First-principles data

Formula & Symmetry & Theory & Real part ε$_1$ of the complex permittivity for 633 nm light & Imaginary relative permittivity (2nk) at 633 nm \\
\hline
HfZrAs2Te2 & Imm2 & r2SCAN & 8.7 & 12 \\
monoclinic Nb$_2$Pd$_8$Ta & C2/m & r2SCAN & 8.5 & 27 \\
hexagonal CaIn$_9$Ir$_2$ & P6/mmm & r2SCAN & -2.6 & 35 \\
BaRhSb & P21/c & r2SCAN+rVV10 & 2.8 & 14 \\
cubic IrTa$_2$V & Fm$\bar{3}$m & r2SCAN & -6.1 & 38 \\
tetragonal Ni$_2$P$_2$Y & P4/nmm & r2SCAN & 3.7 & 17 \\
rhombohedral IrMg$_2$Ni$_3$ & R$\bar{3}$m & r2SCAN & -11 & 20 \\
skutterudite Os$_4$Sb$_{12}$Sr & - & r2SCAN & 26 & 8.7 \\
monoclinic CoGe$_3$Y$_2$ & Cm & r2SCAN & 1.1 & 22 \\
IrZn & P-6m2 & r2SCAN & -0.63 & 14 \\
monoclinic Ge$_4$Y$_3$Zn$_2$ & C2/m & r2SCAN & 4.9 & 21 \\
LaMg2Zn2Sn2 & R-3m & r2SCAN & 3.8 & 27 \\